Computed values

PBEsol predicts that anatase TiO2 with 1 Zn for Ti and 2 Ta for Ti in 16 formula units (lowest arrangement found, stress-free) (remark: the same calculation in r2SCAN+rVV10 missed its lab check; the rutile cell can't hold a distortion that may lower it; these methods wrongly put other TiO2 phases below rutile) has an energy relative to rutile of -42.7 meV per formula unit. r2SCAN+rVV10 predicts that an anatase cell of 16 TiO$_2$ units with 1 In and 1 V occupying Ti positions (relaxed to zero stress, lowest-energy configuration sampled) (remark: this method missed its lab check; these methods wrongly put other TiO2 phases below rutile) has an energy relative to rutile of 19.3 meV per formula unit. LDA predicts that TiO$_2$ (anatase, 16 f.u.) with Ti partially replaced by 1 Er and 1 Ta (relaxed to zero stress, lowest-energy configuration sampled) (remark: the same calculation in r2SCAN+rVV10 missed its lab check; the rutile cell can't hold a distortion that may lower it; these methods wrongly put other TiO2 phases below rutile) has an energy relative to rutile of -22.6 meV per formula unit. LDA gives α-PbO2-type TiO2 with 4 P for Ti and 1 Ti vacancy in 12 formula units (relaxed to zero stress, lowest-energy configuration sampled) (remark: the same calculation in r2SCAN+rVV10 missed its lab check; the rutile cell is partly reconstructed; the α-PbO2-type cell is probably only metastable; the α-PbO2-type cell is partly reconstructed; these methods wrongly put other TiO2 phases below rutile; the α-PbO2-type cell's phonons weren't tested) an energy relative to rutile of 189.2 meV per formula unit. LDA gives TiO$_2$ (anatase, 16 f.u.) with Ti partially replaced by 1 Be and 1 W (relaxed to zero stress, lowest-energy configuration sampled) (remark: the same calculation in r2SCAN+rVV10 missed its lab check; the rutile cell is partly reconstructed; the rutile cell can't hold a distortion that may lower it; these methods wrongly put other TiO2 phases below rutile) an energy relative to rutile of 6.0 meV per formula unit. PBEsol gives (In, H) co-doped anatase TiO$_2$ (1 In_Ti + 1 H_i in 16 f.u.) (relaxed to zero stress, lowest-energy configuration sampled) (remark: the same calculation in r2SCAN+rVV10 missed its lab check; the rutile cell can't hold a distortion that may lower it; these methods wrongly put other TiO2 phases below rutile) an energy relative to rutile of -36.3 meV per formula unit. PBEsol predicts that an α-PbO$_2$-type (TiO$_2$)_16 cell with Y occupying 1 and Sb occupying 1 of the Ti positions (relaxed to zero stress, lowest-energy configuration sampled) (remark: the same calculation in r2SCAN+rVV10 missed its lab check; the rutile cell can't hold a distortion that may lower it; these methods wrongly put other TiO2 phases below rutile; the α-PbO2-type cell's phonons weren't tested) has an energy relative to rutile of -42.0 meV per formula unit.